Simulation summary

When Hf3TiS8 (hafnium titanium sulfide) (R-3m, no. 166) is calculated with HSE06, the calculated minimum direct band gap is 1.39 eV, the calculated band gap including spin-orbit coupling is 1.31 eV and the calculated smallest same-k valence-to-conduction gap with SOC is 1.31 eV.
When LaPtBi2 intermetallic (P4/nmm, no. 129) is calculated with r²SCAN+rVV10, the mean atomic volume is 27.1 A^3/atom.
When MgAuAl intermetallic (P-62m, no. 189) is calculated with r2SCAN, the shortest Au–Al distance is 2.60 Å and the shortest Mg–Au distance is 2.80 Å.
When AgSTeY (R-3m, no. 166) is calculated with r²SCAN+rVV10, the formation energy is -1.36 eV atom⁻¹.
When GePd2Si (Pmn21, no. 31) is calculated with r2SCAN, the shortest Pd–Si distance is 2.43 Å and the shortest Pd–Ge distance is 2.51 Å.
When PbGe2I6 (R-3m) is calculated with r²SCAN+rVV10, the Pb 6s PDOS per atom integrated over occupied states is 2.0, the mean energy of the filled lead 6s states measured from the valence band edge is -7.08 eV, the Pb 6p PDOS per atom integrated over occupied states is 1.6, the Ge 4s PDOS per atom integrated over occupied states is 2.0, the mean energy of the filled germanium 4s states measured from the valence band edge is -6.47 eV and the Ge 4p PDOS per atom integrated over occupied states is 1.9.
When La2NiBi intermetallic (Pnma, no. 62) is calculated with r²SCAN+rVV10, the plasma frequency ω_p is 0.69 eV, the rms band velocity at the Fermi level is 1.76 ×10⁵ m/s, the figure of merit ρ_0λ is 195 ×10⁻¹⁶ Ω m², the minimum unscreened plasma frequency is 0.45 eV, the ħω_p (max) is 0.90 eV and the best-axis ρλ is 113 ×10⁻¹⁶ Ω m².
When V2Pt9Ag intermetallic (P4/mmm, no. 123) is calculated with r2SCAN, the formation energy is -0.38 eV atom⁻¹.
We ran r2SCAN on CuPaBO5 (C2/c) and found that its magnetic moment per atom is 0.00 μB/atom.
We ran r2SCAN on CaMg2Rh2 intermetallic (P4/mbm, no. 127) and found that its ρλ product along the least favorable axis is 22.9 ×10⁻¹⁶ Ω m².
We ran r²SCAN+rVV10 on Ca3PdBi3 (C2/m) and found that its Bader volume averaged over Ca sites is 15.5 Å^3, its Bader volume averaged over Pd sites is 26.1 Å^3 and its Bader volume averaged over Bi sites is 42.3 Å^3.
When Sr3YMn2O8 (strontium yttrium manganese oxide) (Amm2, no. 38) is calculated with r²SCAN+U, the shortest Mn–O distance is 1.91 Å, the shortest Y–O distance is 2.30 Å and the shortest Sr–O distance is 2.39 Å.